Si-substituted InAlP$_2$ (P-4m2, 12.5% of the Al sublattice, dopant concentration 1.4×10²¹ cm⁻³), non-SOC calculation, ordered alloy host at its undoped r2SCAN lattice constants, periodic neutral impurity array by HSE06 on r2SCAN geometries (remark: not checked against measurements; unreliable, as the coarse k-mesh may polarize the carriers falsely) -> total magnetic moment per dopant 0.69 μB, site-projected magnetic moment of Si 0.04 μB, magnetic moment on the atoms neighboring Si 0.04 μB
AlSb (F-43m) with Sn on 6.25% of the Al sites (1.1×10²¹ cm⁻³), periodic array of neutral dopants, at the undoped r2SCAN+rVV10 lattice, no spin-orbit coupling by HSE06 on r2SCAN geometries (remark: not checked against measurements; unreliable, as the coarse k-mesh may polarize the carriers falsely; its carriers are neither clearly free nor bound) -> total magnetic moment per dopant 0.90 μB, site-projected magnetic moment of Sn 0.10 μB, magnetic moment on the atoms neighboring Sn 0.24 μB
rutile GeO$_2$ (P42/mnm) doped with W on 4.17% of the Ge sites (1.5×10²¹ cm⁻³), neutral dopants repeated periodically, r2SCAN lattice constants of the undoped host, site symmetry mmm (D$_{2h}$), SOC neglected by r2SCAN (remark: not checked against measurements; another form is close in energy, and other methods may prefer it; dopant states pin the Fermi level, so the carrier count is an estimate) -> total magnetic moment per dopant 1.94 μB, site-projected magnetic moment of W 1.46 μB, magnetic moment on the atoms neighboring W 0.05 μB
rhenium-doped R3m InGaZnO$_4$ with a dopant concentration of 1.4×10²¹ cm⁻³ (11.1% of the indium sites), gallium and zinc occupying different crystal layers, neutral dopant superlattice, r2SCAN cell parameters of the undoped host, SOC excluded by LAK on r2SCAN geometries (remark: not checked against measurements) -> total magnetic moment per dopant 2.99 μB, site-projected magnetic moment of Re 2.49 μB, magnetic moment on the atoms neighboring Re 0.14 μB
4H polytype of SiC (P6₃mc) in which cadmium occupies 1.56% of the carbon sites (7.6×10²⁰ dopants per cm³), uncharged dopants in a regular array, each on a hexagonal site next to 4 silicon atoms, r2SCAN lattice as before doping, 3m symmetry at the dopant, SOC ignored by TASK on r2SCAN geometries (remark: not checked against measurements) -> total magnetic moment per dopant 2 μB, site-projected magnetic moment of Cd 0.43 μB, magnetic moment on the atoms neighboring Cd 0.46 μB
InGaZnO$_4$ (space group R3m) with 4% W substitution on the Zn sublattice (4.9×10²⁰ cm⁻³), Ga–Zn layer-segregated crystal, periodically repeated neutral dopant, fixed undoped r2SCAN cell, 3m-symmetric site, no spin–orbit coupling by LAK on r2SCAN geometries (remark: not checked against measurements) -> total magnetic moment per dopant 2.02 μB, site-projected magnetic moment of W 1.54 μB, magnetic moment on the atoms neighboring W 0.12 μB
Si$_3$Ge (space group P-4m2) in which Mn replaces 6.25% of the Ge atoms (7.5×10²⁰ cm⁻³), non-SOC calculation, ordered alloy host at its undoped r2SCAN lattice constants, periodic neutral impurity array by TASK on r2SCAN geometries (remark: not checked against measurements; its carriers are neither clearly free nor bound) -> total magnetic moment per dopant 3 μB, site-projected magnetic moment of Mn 3.74 μB, magnetic moment on the atoms neighboring Mn -0.42 μB
thallium-doped R3m InGaZnO$_4$ with a dopant concentration of 1.4×10²¹ cm⁻³ (11.1% of the zinc sites), gallium and zinc occupying different crystal layers, neutral dopant superlattice, r2SCAN cell parameters of the undoped host, SOC excluded by HSE06 on r2SCAN geometries (remark: not checked against measurements; unreliable, as the coarse k-mesh may polarize the carriers falsely) -> total magnetic moment per dopant 0.42 μB, site-projected magnetic moment of Tl 0.10 μB, magnetic moment on the atoms neighboring Tl 0.12 μB
2H-MoS2 (P63/mmc) with Sb on 6.25% of the S sites (2.3×10²¹ cm⁻³), bulk layered crystal, periodic array of neutral dopants, at the undoped r2SCAN+rVV10 lattice, no spin-orbit coupling by r2SCAN on r2SCAN+rVV10 geometries (remark: not checked against measurements; its carriers are neither clearly free nor bound) -> total magnetic moment per dopant 0.71 μB, site-projected magnetic moment of Sb 0.16 μB, magnetic moment on the atoms neighboring Sb 0.23 μB
Zr-doped GaAs (F-43m, 6.9×10²⁰ cm⁻³, 3.12% of Ga sites substituted), non-SOC calculation, ordered array of neutral impurities, host at its undoped r2SCAN lattice constants by TASK on r2SCAN geometries (remark: not checked against measurements) -> total magnetic moment per dopant 1 μB, site-projected magnetic moment of Zr 0.62 μB, magnetic moment on the atoms neighboring Zr -0.10 μB
β-phase Ga$_2$O$_3$ (C2/m) at a doping level of 3.2×10²¹ cm⁻³ (Re substituting for 8.33% of the Ga atoms), periodic neutral impurity centers, 6 O in the first coordination shell, pristine r2SCAN lattice vectors, non-SOC calculation by r2SCAN (remark: not checked against measurements; dopant states pin the Fermi level, so the carrier count is an estimate) -> total magnetic moment per dopant 2.13 μB, site-projected magnetic moment of Re 1.74 μB, magnetic moment on the atoms neighboring Re 0.15 μB
ZnO (space group P63mc) with 2.08% Ce occupancy of the Zn sites (8.8×10²⁰ Ce atoms per cm³), neutral dopant array, unrelaxed cell (undoped r2SCAN lattice), site symmetry m, SOC off by r2SCAN (remark: not checked against measurements; another form is close in energy, and other methods may prefer it; the relaxation didn't fully converge) -> total magnetic moment per dopant 0.93 μB, site-projected magnetic moment of Ce 0.81 μB, magnetic moment on the atoms neighboring Ce -0.03 μB
Mo:MgZnO$_2$ (Pmc2₁) at [Mo] = 6.6×10²⁰ cm⁻³, i.e. 3.12% of the Zn sites, ordered alloy, periodic array of neutral dopants, at the undoped r2SCAN lattice, site symmetry 1, no spin-orbit coupling by LAK on r2SCAN geometries (remark: not checked against measurements; another form is close in energy, and other methods may prefer it) -> total magnetic moment per dopant 3 μB, site-projected magnetic moment of Mo 2.37 μB, magnetic moment on the atoms neighboring Mo 0.25 μB
cerium-doped R3m InGaZnO$_4$ with a dopant concentration of 1.4×10²¹ cm⁻³ (11.1% of the zinc sites), gallium and zinc occupying different crystal layers, neutral dopant superlattice, r2SCAN cell parameters of the undoped host, SOC excluded by r2SCAN (remark: not checked against measurements) -> total magnetic moment per dopant 0.90 μB, site-projected magnetic moment of Ce 0.81 μB, magnetic moment on the atoms neighboring Ce -0.03 μB
Ge-doped AlAs (F-43m, 6.8×10²⁰ cm⁻³, 3.12% of Al sites substituted), non-SOC calculation, ordered array of neutral impurities, host at its undoped r2SCAN lattice constants by LAK on r2SCAN geometries (remark: not checked against measurements) -> total magnetic moment per dopant 0.96 μB, site-projected magnetic moment of Ge 0.18 μB, magnetic moment on the atoms neighboring Ge 0.25 μB
O-doped AlP (F-43m, 7.6×10²⁰ cm⁻³, 3.12% of P sites substituted), neutral dopants in a periodic supercell, lattice constants fixed at the undoped r2SCAN values, 3m site symmetry, without SOC by HSE06 on r2SCAN geometries (remark: not checked against measurements) -> total magnetic moment per dopant 1 μB, site-projected magnetic moment of O 0.05 μB, magnetic moment on the atoms neighboring O 0.16 μB